Calculated properties

(010)-oriented 180° domain boundary in polar orthorhombic ZrO2, space group Pca2_1, with the tetragonal pattern reversed and the polar layers shifted by half a cell, strained across the polar axis by 0% along a and -1.5% along b / r2SCAN+rVV10 / ⟨d(Zr)⟩ in the domain interior: 2.154 Å / average length of the bonds formed by Zr at the domain boundary: 2.156 Å / Zr mean bond length (moving domain wall, transition state): 2.231 Å